DFT results

Compound, Symmetry, Method, Remark, E_f [eV/atom], experimental value
AgGaS2, R-3m, HSE06, doubtful: it includes the strain energy of another functional's geometry, -0.47, "AgGaS2 (I-42d): formation enthalpy -302.8 kJ/mol, or -0.7846 eV/atom (298 K, EMF)"
Ti2ZnGa, P4/mmm, MS-B86bl, -, -0.40, -